Calculated properties

DD-PBE0 on HSE06 geometries predicts that a Si antisite on the Hf site adjacent to a Si antisite on the Hf site (Si_Hf–Si_Hf) in zircon-type hafnium(IV) silicate (charge +2, spin 1, about C1 symmetry, nucleus: O with 1 Si at 1.70 Å and 1 Hf at 2.36 Å, with the most spin) has an isotropic part of the ¹⁷O hyperfine tensor of -20.9 MHz, a uniaxial hyperfine constant b of the oxygen-17 nucleus (A∥ = a + 2b) of -66.1 MHz, a ¹⁷O quadrupole coupling constant of -15.1 MHz and a ∫(ρ↑ − ρ↓) dV over the atom's Voronoi cell of 0.905 electrons.

r2SCAN+rVV10 predicts that Y/W co-substituted Pca2₁ ZrO2 (Y on 6.25% of cation sites, W on 3.12% of cation sites) (relaxed lattice parameters and positions (zero stress), one Zr29Y2WO64 SQS, no configurational averaging) has an average Bader charge of Y of 2.25 e, an average Bader charge of Zr of 2.69 e, an average Bader charge of W of 3.13 e and an average Bader charge of O of -1.34 e.